We ran r2SCAN+rVV10 on a substitutional iridium impurity at the rhodium site (IrRh) in a sheet of RhSbS3 (1 of 8 replaced) and found that its ionization potential (IP) is 5.20 eV.

When a (001) surface slab of PaCl4 (protactinium(IV) chloride) (thickness ~8 Å, F replacing the outermost Cl atoms) is calculated with GGA-PBEsol, the highest spin magnetic moment among all atomic sites is 0.795 μ_B.